With r²SCAN, with a whole hole, we obtain for Ba16O48PtSr7U8 (space group I4/mmm, #139) (element: O, hole: whole) an O K-edge E0 (first inflection, FCH) of 530.3 eV, a photon energy of the first O K-edge NEXAFS peak (FCH) of 532.7 eV, an O K-edge XANES first-peak cross section (full core hole) of 1.025 Mb and an O K-edge XANES main peak position with a full core hole of 532.7 eV.
Calculations on GeHf3O8 (space group P-43m, #215) (element: O, hole: whole) with r²SCAN, with a whole hole yield an O K-edge E0 (first inflection, FCH) of 532.9 eV, a photon energy of the first O K-edge NEXAFS peak (FCH) of 533.3 eV, an O K-edge XANES first-peak cross section (full core hole) of 1.192 Mb and an O K-edge XANES main peak position with a full core hole of 533.3 eV.